Calculated properties

As2 Ba1 Ni1 Ti1 (I$\bar{4}$m2) by r2SCAN-L → average volume per atom 21.8 Å³/atom
Ag1 Au2 Nb1 (P4/mmm) by GGA-PBEsol → ΔH$_f$ -0.13 eV atom⁻¹
TaNb3VN5 (P3m1) by GGA-PBEsol (remark: doubtful) → intrinsic resistivity at 300 K 36.5 μΩ-cm
Ga1 In2 Te3 (P$\bar{3}$m1) by optB86b-vdW (remark: doubtful: it includes the strain energy of another functional's geometry) → ΔH$_f$ -0.27 eV atom⁻¹
Ag2 Li1 Pd1 Zr8 (I4/mmm), under +1.5% shear between [100] and [001] by GGA-PBEsol (remark: without LO-TO splitting) → highest phonon wavenumber at q = 0 (without LO–TO splitting) 413 cm⁻¹
ZrV2C2 (Immm) by GGA-PBEsol → Debye temperature (elastic) 705.4 K
Mg4 Se5 Sn1 (Immm) by HSE → calculated energy gap 0.90 eV
C1 Ge4 Pb1 (P3m1) by HSEsol → incompressibility 62 GPa